## In3 Pt2 Sn1 Sr2 (Cm)
r2SCAN results
Bader volume averaged over Sr sites: 19.5 Å³
Bader volume averaged over Pt sites: 27.8 Å³
Bader volume averaged over In sites: 25.2 Å³
Bader volume averaged over Sn sites: 26.9 Å³

## Ag1 Cl2 Fe2 I6 (P-3)
r2SCAN+U+rVV10 results
Bader volume averaged over Ag sites: 19.4 Å³
Bader volume averaged over Fe sites: 13.5 Å³
Bader volume averaged over I sites: 44.3 Å³
Bader volume averaged over Cl sites: 35.4 Å³

## Rh1 Ru1 Y4 (I4₁/amd)
r2SCAN results
Bader volume averaged over Y sites: 19.0 Å³
Bader volume averaged over Ru sites: 39.8 Å³
Bader volume averaged over Rh sites: 39.1 Å³

## Ga2 Hf1 Rh3 (P-3m1)
r2SCAN results
Bader volume averaged over Hf sites: 12.0 Å³
Bader volume averaged over Rh sites: 17.5 Å³
Bader volume averaged over Ga sites: 12.0 Å³

## Sc2Rh (Fddd)
r2SCAN results
Bader volume averaged over Sc sites: 14.5 Å³
Bader volume averaged over Rh sites: 31.0 Å³

## Fe1 Pt2 Rh1 (P4/mmm)
r2SCAN results
Bader volume averaged over Fe sites: 9.9 Å³
Bader volume averaged over Rh sites: 13.9 Å³
Bader volume averaged over Pt sites: 16.8 Å³

## Ba1 Be4 Li2 O6 (P4/ncc)
r2SCAN results
Bader volume averaged over Li sites: 2.9 Å³
Bader volume averaged over Ba sites: 21.3 Å³
Bader volume averaged over Be sites: 1.4 Å³
Bader volume averaged over O sites: 14.1 Å³

## La4ZnSi3 (Pmm2)
r2SCAN results
Bader volume averaged over La sites: 26.3 Å³
Bader volume averaged over Zn sites: 24.2 Å³
Bader volume averaged over Si sites: 27.5 Å³